Within r2SCAN-D4//ωB97X-D3(BJ), the gas-phase reaction e + IrF5 → IrF4 + F⁺ + 2e (remark: not checked against measurements; includes a large, rough spin-orbit shift) is found to have a 0 K thermochemical threshold energy of 19.71 eV.

atomic O on the Ru(0001) surface (the most weakly bound atom of an adsorbed layer of 5.2 O atoms/nm² (3 per cell), with the others left on the surface, most stable site) was studied in rev-vdW-DF2, where its height of O relative to the top atomic plane of the clean surface equals 1.29 Å, its O–Ru NN distance equals 2.01 Å, its r(O···O) to the closest other O in the layer equals 4.69 Å and its q_Bader(O) equals -0.81 e.

A Hf atom (bonded to 6 O at 2.07 to 2.21 Å and 1 W at 3.67 Å; 2.5 Å into the orthorhombic Hf0.5Zr0.5O2 from the electrode's outer plane that the polarization points towards) in a stack of orthorhombic Hf0.5Zr0.5O2 between W(001) electrodes was studied in PBEsol ΔSCF on r2SCAN geometries (remark: atoms' shifts narrowly missed their lab check; one small model of the interface; a final state screened by an electron from the metal, up to 1 eV under the poorly screened one; the oxide's binding energies are probably too high), where its shift in Hf 4f core-electron binding energy (CEBE) on going from HfF4 gas (vacuum-level zero) to the solid (Fermi-level zero) equals -8.71 eV.

Ti6O (P-31m, trigonal) (r2SCAN structure) was studied in HSE06 + Boltzmann transport with a constant relaxation time (remark: the same calculation in r2SCAN missed its lab check on Hall coefficients for a constant mean free path; the mean Hall coefficient's sign depends on the scattering that is assumed; so anisotropic that a polycrystal's value can lie far from the mean), where its ordinary low-field Hall coefficient R_H for B ∥ a at 295 K (negative for electrons) equals -2.48 ×10⁻¹⁰ m³/C, its ordinary part of the weak-field Hall coefficient at 295 K for H//c (R_H < 0 if electron-like) equals -0.903 ×10⁻¹⁰ m³/C and its directionally averaged low-field Hall coefficient R_0 at T = 295 K equals -1.96 ×10⁻¹⁰ m³/C.